When Ni5PdAl6 (space group Cmmm, No. 65) is calculated with r2SCAN meta-GGA, the states at the Fermi level is 0.38 per eV per atom.
When HfGa3Al2 (space group Cmmm) is calculated with r2SCAN meta-GGA, the states at the Fermi level is 0.40 per eV per atom.
When Y3Ag2Ga3 (space group Cmcm, No. 63) is calculated with r2SCAN meta-GGA, the states at the Fermi level is 0.52 per eV per atom.
We ran r2SCAN meta-GGA on Sr3Zn2Ge2 (space group C2/m, No. 12) and found that its states at the Fermi level is 0.46 per eV per atom.
We ran r2SCAN meta-GGA on Sc2AgAu (space group P4/mmm, No. 123) and found that its states at the Fermi level is 0.65 per eV per atom.
When Pd2AuGa2 (space group P4/mbm, No. 127) is calculated with r2SCAN meta-GGA, the states at the Fermi level is 0.30 per eV per atom.
We ran r2SCAN meta-GGA on Ni4CuGe (space group C2/m, No. 12) and found that its states at the Fermi level is 0.77 per eV per atom.
When MnRhAu2 (space group P4/mmm, No. 123) is calculated with r2SCAN meta-GGA, the states at the Fermi level is 0.54 per eV per atom.
We ran r2SCAN meta-GGA on Y3Cu2Zn4 (space group C2/m, No. 12) and found that its states at the Fermi level is 0.78 per eV per atom.
We ran r2SCAN meta-GGA on Sr2Pt4AgSn3 (space group P-4m2) and found that its states at the Fermi level is 0.44 per eV per atom.
When Mn6Ga2N (space group P4/mmm, No. 123) is calculated with r2SCAN meta-GGA, the states at the Fermi level is 0.61 per eV per atom.
We ran r2SCAN meta-GGA on BaIr2Ga2 (space group Fddd, No. 70) and found that its states at the Fermi level is 0.052 per eV per atom.
When Y2PdZn (space group P4/mmm, No. 123) is calculated with r2SCAN meta-GGA, the states at the Fermi level is 0.61 per eV per atom.
We ran r2SCAN meta-GGA on SrCu2BSe4 (space group I-42m, No. 121) and found that its states at the Fermi level is 0.52 per eV per atom.
We ran r2SCAN meta-GGA on WPd5Pt6 (space group Immm, No. 71) and found that its states at the Fermi level is 1.06 per eV per atom.
We ran r2SCAN meta-GGA on CaMnAs2 (space group P4/nmm, No. 129) and found that its states at the Fermi level is 0.16 per eV per atom.
We ran r2SCAN meta-GGA on YRh3Si2 (space group Imma, No. 74) and found that its states at the Fermi level is 0.16 per eV per atom.
We ran r2SCAN meta-GGA on Pu5Pb4 (space group P63/mcm, No. 193) and found that its states at the Fermi level is 1.26 per eV per atom.
When BaNi3Sb2 (space group C2/m, No. 12) is calculated with r2SCAN meta-GGA, the states at the Fermi level is 0.60 per eV per atom.
When Li2V18O39 (space group C2/m, No. 12) is calculated with r2SCAN+U, the states at the Fermi level is 0.096 per eV per atom.
We ran r2SCAN+rVV10 on BaP15 (space group P-1, No. 2) and found that its states at the Fermi level is 0.30 per eV per atom.
When CaYMg (space group P4/nmm, No. 129) is calculated with r2SCAN meta-GGA, the states at the Fermi level is 0.88 per eV per atom.
When Hf3TaC2As2 (space group P3m1, No. 156) is calculated with r2SCAN meta-GGA, the states at the Fermi level is 0.39 per eV per atom.
We ran r2SCAN meta-GGA on CrNi3As4 (space group P2/m) and found that its states at the Fermi level is 0.44 per eV per atom.